First-principles data

Q: What does a constant relaxation time in PBE with spin-orbit coupling give for CaNd3ON3 (P4/mmm) (temperature: 600, doping: 20)?
A: The Seebeck coefficient with 10²⁰ electrons per cm³ at 600 K from the bands alone is -93 μV/K and the Seebeck coefficient with 10²⁰ holes per cm³ at 600 K from the bands alone is 187 μV/K.

Task: estimate the r²SCAN with spin-orbit coupling result for orthorhombic Rb$_2$Ni$_3$S$_4$ (No. 69) (temperature: 600, doping: 21).
Answer: conductivity mass with 10²¹ electrons per cm³ at 600 K 1.78 mₑ, peak power factor with electrons at 600 K for 10 fs 38.2 μW/(cm K²), peak power factor with electrons at 600 K for 10 fs along the best axis 44.5 μW/(cm K²), conductivity mass with 10²¹ holes per cm³ at 600 K 6.38 mₑ, peak power factor with holes at 600 K for 10 fs 12.5 μW/(cm K²) and peak power factor with holes at 600 K for 10 fs along the best axis 20.2 μW/(cm K²)

Q: What does r2SCAN meta-GGA give for orthorhombic CoTh$_2$N$_3$ (No. 71)?
A: The net magnetic moment is 0.00 μB/atom.

Task: estimate the r²SCAN, averaged at 300 K result for monoclinic MgTeO$_4$ (No. 14).
Answer: mean hole mass 1.968 mₑ

Q: What does r²SCAN+rVV10 give for orthorhombic Sn$_2$SbPS$_6$ (No. 36)?
A: The calculated least direct gap is 1.15 eV.

Task: estimate the HSE06 hybrid DFT result for triclinic (NO$_2$)AgF$_4$ (No. 2).
Answer: calculated least direct gap 3.72 eV

Q: What does r2SCAN meta-GGA give for cubic PtBeZn (No. 216)?
A: The net magnetic moment is 0.00 μB/atom.

Q: What does r2SCAN meta-GGA give for KLiMoO4 (Cc)?
A: The formation energy is -2.30 eV/atom.